Formula  Space group  System  Theory  Remark  Result
ZnIr3  I4/mmm  -  HSE06  doubtful: it includes the strain energy of another functional's geometry  formation energy from the elements -0.10 eV per atom
Ru3Nb2Ti(101) surface  P4/mmm  slab thickness = 11.6 Å  HISS  -  calculated band gap 0.00 eV
BiBaLi  P63/mmc  -  GGA-PBEsol  -  ΘD (elastic) 200.9 K
OsRu2Zn3F18  P3  -  LDA  doubtful: it includes the strain energy of another functional's geometry  formation energy from the elements -2.20 eV per atom